* AuAgIn (I4mm), neutral Ag-on-Au antisite, 27-atom cell: hybrid DFT (HSE06) density of states within about 0.4 eV of the Fermi level 0.286 states/eV per atom
* cubic Ga4 Sc1 Zr1 (F-43m), W replacing Zr (W_Zr), 1 in 4: r2SCAN+D3(BJ) density of states within about 0.4 eV of the Fermi level 0.338 states/eV per atom
* triclinic Ag2 Au10 La1 (P-1), Mg replacing Ag (Mg_Ag), 1 in 4: HISS density of states within about 0.4 eV of the Fermi level 0.252 states/eV per atom
* orthorhombic Hf1 O8 Ti2 W1 (Cmmm): SG4 density of states within about 0.4 eV of the Fermi level 0.539 states/eV per atom